DFT results

We ran HSE06 on ScOI [P21/c] and found that its calculated energy band gap is 3.25 eV.

We ran HSE06 on orthorhombic BaScHfAsSe3 [Pnma] and found that its calculated energy band gap is 0.81 eV.

When E-type Gd2Si2O7 [Pnma] is calculated with r2SCAN, the calculated energy band gap is 4.96 eV.

We ran HSE06 on HfMo3Cl10 [C2/m] and found that its calculated energy band gap is 3.90 eV.